Calculated properties

Calculations on the (100) surface of GdCu2Ge2 [I4/mmm] (4.0 Å film) with HSE03 yield a DOS spin polarization near EF of -6.44 % and a largest single-site spin moment (m_max) of 7.128 Bohr magnetons.